First-principles data

NaZrS2(11-20) (R-3m), d_slab = 7.2 Å by hybrid DFT (HSE06) => electron work function 3.48 eV
MgYPt2 (P4/mmm), (110) surface, 7.3 Å film by DFT-PBEsol => electron work function 3.86 eV
Zr3CoBi(001) (P21/m), d_slab = 13.9 Å by DFT (r2SCAN) => electron work function 3.29 eV
ZrCoSi (P21/m), (010) surface, 3.8 Å film by SG4 => electron work function 3.15 eV
Hf2Ni4ZnGa (P-3m1), (10-10) surface, 10.5 Å film by DFT (r2SCAN) => electron work function 3.83 eV
Ca8PtIn2(001) (C2/m), d_slab = 6.7 Å by r2SCAN+SOC => electron work function 3.06 eV
Zr2TiZn3(101) (P4/mmm), d_slab = 12.2 Å by DFT (r2SCAN) => electron work function 3.95 eV
NiCu2Sn4(010) (C2/m), d_slab = 6.2 Å by hybrid DFT (HSE06) => electron work function 4.41 eV
Zr4ZnGaC2(11-20) (P-6m2), d_slab = 6.6 Å by r2SCAN+SOC => electron work function 2.95 eV
NbNi(110) (P4/mmm), d_slab = 3.8 Å by hybrid DFT (HSE06) => electron work function 3.85 eV
Sc2SbTe(11-20) (P63/mmc), d_slab = 6.1 Å by hybrid DFT (HSE06) => electron work function 3.77 eV
Y2ZnIn(110) (Fm-3m), d_slab = 5.1 Å by DFT-PBEsol => electron work function 3.51 eV
D011 nickel trialuminide(001), d_slab = 12.0 Å by DFT-PBEsol => electron work function 4.21 eV
Pd2Ge3(100) (Pnma), d_slab = 8.4 Å by DFT-PBEsol => electron work function 4.77 eV
VNbO4 (Cmm2), (100) surface, 9.9 Å film by hybrid DFT (HSE06) => electron work function 4.51 eV
TiNb (Pm-3m), (110) surface, 4.6 Å film by MS0 => electron work function 4.37 eV
Ti4IrAu(110) (P4/mmm), d_slab = 8.6 Å by DFT (LDA) => electron work function 3.70 eV
ZrGa2Al (I-4m2), (100) surface, 5.8 Å film by MS-B86bl => electron work function 3.91 eV
Ti2Co, (001) slab, slab thickness ca. 10 Å, Miller indices {100} in the underlying cubic lattice, Nb substitution at the outermost Ti positions by PBEsol+SOC => electron work function 4.51 eV
PdCd, (110) slab, thickness ~11 Å, Ag replacing the outermost Cd atoms by TM => electron work function 4.75 eV
LaTa2Ru3(110) (P4/mmm), d_slab = 6.6 Å by TM => electron work function 3.84 eV
Ca2PtAs2, (001) film, about 10 Å thick (on the ordered crystal's own axes), with P for the outermost As by SG4 => electron work function 3.95 eV
Sc6SiSe5 (C2/m), (010) surface, 17.2 Å film by r2SCAN+D3(BJ)-ATM => electron work function 2.92 eV
Nb2W2Mo3(100) (C2/m), d_slab = 5.0 Å by HSE03+SOC => electron work function 4.03 eV